a-HfO2 slab with 6.7 surface OH per nm², reaction O-H* + B2H6 → O-B2H5* + H2, 1.19 nm² cell, gas at 10 Pa by transition-state theory on rev-vdW-DF2//r²SCAN+rVV10 (remark: this method missed its lab check on sticking probabilities; a lower path may exist; one patch of a glass that a learned potential made; other bonds change too) → activation energy of the reaction from the adsorbed state, from the local Arrhenius slope at 250 °C 0.55 eV, log10 of the surface reaction rate constant relative to the adsorbed state, k in s⁻¹, T = 250 °C 5.5, log10 of the reverse rate constant in s⁻¹ at 250 °C 1.9, lg of the reactive collision probability at the surface at 250 °C -6.1